Calculated properties

fluorinated monoclinic HfO2(001), with 7.6 bridging F per nm², surface Hf atom (bonded to 4 O and 2 F; 1.1 Å below the surface's top heavy atom; one of 4 alike); PBEsol ΔSCF on r2SCAN+rVV10 geometries (remark: its lab check passed, but had no case like this; one of several forms of this termination; the surface is metastable, as it has a lower form; its calibration, in a metal, may not carry over; less sure for a transition metal in a compound); core-level Hf 4f7/2 binding energy (from the vacuum level, calibrated to one measured line): 22.34 eV